Crystal, Space group, Case, Functional, Remark, Result
monoclinic diarsenic triselenide, P21/c, interstitial Co (Co_i), r2SCAN+rVV10 with HSE06 band edges, a lower state may be missing; a charge may not be stable, zero-phonon line (ZPL) for hole capture at q = 0 1.31 eV; lattice relaxation energy for hole capture by the 0 charge state 1.08 eV
"threefold-coordinated Ge with two O and one Ge neighbours and an unpaired dangling bond, near the GeO2/Ge(001) interface (model 2)", -, "1.1 Å into the amorphous GeO2 from interface 1, total charge 0, reaction: Ge-H + H2O → Ge-OH + H2", HISS, one path at one site in one model; an end point may not be fully relaxed; the path dips below its end; not checked against measurements, "energy of the reaction end point, taking the isolated charge-neutral passivated site plus H2O(g) as zero 0.42 eV"
gas-phase dissociative ionization e⁻ + MgPhCl → MgCl⁺ + Ph + 2 e⁻, -, -, ωB97M-V//ωB97X-D3(BJ), not checked against measurements, thermochemical threshold at 0 K 10.79 eV
decomposition of CH3C(C)NCCHN* to CH3C(C)NC* + HCN* on the (110) face of CoAl terminated by both aluminum and cobalt and carrying 14.3 Al adatoms per square nanometer, -, supercell area of 0.91 nm², harmonic transition-state theory on RPBE//rev-vdW-DF2, "the barrier may be too high, as the path starts above the reactants' lowest state; the surface itself rearranges; the barrier may be too low, as DFT didn't follow the whole path", "log10 of the reverse rate coefficient in s⁻¹ per surface site at 300 °C, for unit coverages of the reacting species 4.2"